[HSE06@PBE] TaNbO5 (space group Pmn21), +3% uniaxial strain along [001]: calculated lowest direct band-gap energy E_dir = 4.627 eV
[GGA-PBE] Ba2FeNbO6 (BFN) (space group P4/mmm, tetragonal), P4/mmm order with 67% unlike pairs: calculated energy gap = 0.00 eV
[GGA-PBEsol] CsTlAs2F12 (space group P-1): Debye temperature (elastic) = 154.6 K
[r²SCAN] ZrSi3C2Ge2 (space group Cmm2, orthorhombic): formation energy = 0.13 eV atom⁻¹